Computed values

## cubic CoPtSi(110) surface (No. 216), thickness t = 3.9 Å
DFT (r2SCAN) results
workfunction: 5.03 eV